* ordered Hf$_{0.8}$Zr$_{0.2}$C in C2/m: DFT (PBE) DOS within ~0.2 eV of E$_{F}$ 0.140 states/eV per atom
* IrTe$_{2}$ in C2/m, (1 0 0) surface, 10.1 Å slab: DFT (PBE) DOS within ~0.2 eV of E$_{F}$ 0.513 states/eV per atom
* NiSi$_{2}$ in P-3m1, (0001) surface, 15.9 Å slab: DFT (PBEsol) DOS within ~0.2 eV of E$_{F}$ 0.431 states/eV per atom
* NbS$_{2}$ in P6$_{3}$/mmc, 2D slab, layer count 2: PBE+D3(BJ) DOS within ~0.2 eV of E$_{F}$ 0.835 states/eV per atom
* MgLaAuAl in F-43m, (1 1 0) surface, 7.6 Å slab: revPBE DOS within ~0.2 eV of E$_{F}$ 0.752 states/eV per atom
* Ag, (111) film, about 7 Å thick, with Fe for the outermost Ag: DFT (PBE) DOS within ~0.2 eV of E$_{F}$ 1.642 states/eV per atom, spin polarization near the Fermi level -78.65 %, maximum atom-resolved spin moment 3.048 μ_B
* PtSeTe in P3m1, (11-20) surface, 5.9 Å slab: DFT (PBE) (remark: doubtful) DOS within ~0.2 eV of E$_{F}$ 0.410 states/eV per atom
* TiTaC in R3m, (11-20) surface, 6.2 Å slab: DFT (PBEsol) DOS within ~0.2 eV of E$_{F}$ 0.932 states/eV per atom
* MnP-type NiSi in Pnma, (1 0 0) surface, 5.2 Å slab: revPBE DOS within ~0.2 eV of E$_{F}$ 0.747 states/eV per atom
* AlMo in Cmmm, (1 0 0) surface, 9.9 Å slab: DFT (PBE) (remark: doubtful) DOS within ~0.2 eV of E$_{F}$ 0.824 states/eV per atom
* PdTa2S2Se4 in Cm, sheet, 2 layers: PBE+D3(BJ) DOS within ~0.2 eV of E$_{F}$ 0.148 states/eV per atom
* Re$_{2}$C in P6$_{3}$/mmc, (10-10) surface, 7.4 Å slab: DFT (PBE) DOS within ~0.2 eV of E$_{F}$ 0.597 states/eV per atom
* In2AuSb3 in Imm2, (010) surface, 7.0 Å film: DFT (PBE) DOS within ~0.2 eV of E$_{F}$ 1.035 states/eV per atom
* MnGaGe in P4/nmm, (0 0 1) surface, 17.6 Å slab: DFT (PBEsol) DOS within ~0.2 eV of E$_{F}$ 0.544 states/eV per atom, spin polarization near the Fermi level 8.76 %, maximum atom-resolved spin moment 2.285 μ_B
* TaSiC$_{2}$, (11-20) surface slab, about 10 Å thick, orientation given in the ordered crystal's axes, with hafnium in place of the outermost tantalum: r2SCAN+SOC DOS within ~0.2 eV of E$_{F}$ 0.269 states/eV per atom
* MoNi in P4/mmm, (1 0 1) surface, 12.8 Å slab: DFT (PBEsol) DOS within ~0.2 eV of E$_{F}$ 1.008 states/eV per atom
* MoPBr in R3m, 2D slab, layer count 2: PBE+D3(BJ) DOS within ~0.2 eV of E$_{F}$ 0.536 states/eV per atom
* IrMoO5 in Amm2, (010) surface, 5.9 Å film: revPBE DOS within ~0.2 eV of E$_{F}$ 0.402 states/eV per atom
* NaAlSi in P4/nmm, (1 0 0) surface, 6.1 Å slab: AM05 DOS within ~0.2 eV of E$_{F}$ 0.286 states/eV per atom
* Ta2WCN2 in Amm2, (010) slab, 5.8 Å thick film: DFT (PBEsol) DOS within ~0.2 eV of E$_{F}$ 0.512 states/eV per atom
* PdHg, (110) surface slab, ≈11 Å thick, Hg → In substitution at the outermost Hg sites: DFT-LDA (remark: doubtful) DOS within ~0.2 eV of E$_{F}$ 0.372 states/eV per atom
* Co2CrSi in Fm-3m, (110) surface, 8.0 Å film: DFT (PBE) DOS within ~0.2 eV of E$_{F}$ 0.969 states/eV per atom, spin polarization near the Fermi level 60.66 %, maximum atom-resolved spin moment 2.519 μ_B
* AuCdSn2 in P-3m1: DFT (PBEsol) DOS within ~0.2 eV of E$_{F}$ 0.347 states/eV per atom, Fermi velocity averaged over the Fermi surface 8.596 10⁵ m/s, modulus of rigidity (Hill average) 17.91 GPa, Young's modulus (Voigt–Reuss–Hill average) 49.05 GPa, stiffness matrix element C11 85.29 GPa, stiffness matrix element C12 57.43 GPa
* TaNbCS in Imm2, (0 1 0) surface, 7.9 Å slab: DFT (PBEsol) DOS within ~0.2 eV of E$_{F}$ 0.602 states/eV per atom